crystal & symmetry & method & result \\
\hline
Zr2AgGa & P4/mmm & LDA (VWN) & computed energy gap 0.00 eV \\
Ga$_{2}$Al$_{2}$PSbAs$_{2}$ & Fmm2 & PBEsol & m$_{e}$* 0.13 m0 \\